Calculations on NiAs-type RhTe (r2SCAN structure) with r2SCAN + Boltzmann transport with a constant mean free path (remark: not checked against measurements) yield a transverse orbital magnetoresistance ratio averaged over three axes for field times mean free path of 100 T nm of 1.6 %, a transverse orbital magnetoresistance ratio averaged over three axes for field times mean free path of 1000 T nm of 33 %, an orbital Δρ/ρ (B ∥ I, three-axis average, Bℓ = 100 T nm) of 0.65 % and an orbital Δρ/ρ (B ∥ I, three-axis average, Bℓ = 1000 T nm) of 12 %. With rev-vdW-DF2, we obtain for an ordered monolayer of the alkyne C6H10 (R-C≡CH → RCC* + ½ H2, R = butyl) on clean (100) facet of TiN (3.74 molecules per nm², 1 per cell) (remark: not checked against measurements) a monolayer formation energy per molecule from the uncoated substrate and the vapor (negative values favorable) of -0.65 eV, an areal reaction energy ΔE/A (uncoated surface and gas as reference, ΔE < 0 favorable) of -2.4 eV/nm² and a surface work function prior to functionalisation of 3.20 eV. Calculations on gaseous Nb(OH)4⁻ (singlet, anion of: tetrahydroxoniobium) with ωB97X-D3(BJ) yield a Hirshfeld charge of the niobium atom of 0.33 e, a minimum Hirshfeld fragment charge q(OH) of one hydroxo ligand of -0.36 e and a most positive Hirshfeld (stockholder) charge on a coordinated OH group of -0.31 e. Calculations on the vacancy-vacancy pair (Va_{N}–Va_{B}) in zinc blende BN (charge +2, spin 1, about C3v symmetry, nucleus: B with 4 N at 1.52 to 1.58 Å, 1.52 Å from the atom with the most spin, mean of 6 alike) with HSE06 (remark: in a test radical the isotropic part was over 25% off the all-electron value) yield an isotropic ¹¹B hyperfine coupling constant of -7.44 MHz and an A_dip(¹¹B) (A∥ = A_iso + 2A_dip) of 1.49 MHz. Calculations on a C atom (bonded to H, C and N) of intact adsorbed pyridine on bare C54-TiSi2(001) (coverage 0.64 per nm²) with r2SCAN on r2SCAN+rVV10 geometries (remark: the thin slab distorts; the surface is metastable, as it has a lower form) yield an atoms-in-molecules (AIM) charge on C in the ground state of 0.31 e, a q_Bader(C) with the core hole (hole charge included) of -0.88 e and a ΔN_Bader of the adsorbate (core-hole state minus ground state, overestimates charge transfer) of 0.97. Calculations on an isolated Lu⁰–Pt⁰ atom pair (lowest electronic state found, relative to the separate atoms) with scalar-relativistic CCSD(T) (remark: not checked against measurements) yield an interatomic potential at 0.9 Å of 465.0 eV and an interatomic potential at 1 Å of 276.4 eV. Calculations on the dissociation of adsorbed CH3CH2CH3 into adsorbed CH3CH2CH2 and H on Mo(111) with RPBE//rev-vdW-DF2 (remark: the reactant is unbound in this method, so this means little) yield a forward activation barrier from the adsorbed reactant of 0.80 eV. Calculations on a Zn atom (neighbours O at 1.90 and 1.90 Å; H at 1.61 Å; nearest metal Zn at 2.89 Å; 1.61 Å from the defect) at an O vacancy holding two H (charge 0; as two H on metals; the missing O was bonded to 1 Ga and 3 Zn; nearest metals Zn at 1.7 Å, Zn at 1.9 Å, Zn at 1.9 Å, Ga at 2.4 Å and In at 3.5 Å) in amorphous oxide with a metal composition of In:Ga:Zn = 1:2:1 with r2SCAN ΔSCF (remark: not checked against measurements; a learned potential made the glass; includes a lasting rearrangement of the glass) yield a Zn 2p core-level shift (CLS) from the mean Zn binding energy in the pristine film of 0.45 eV.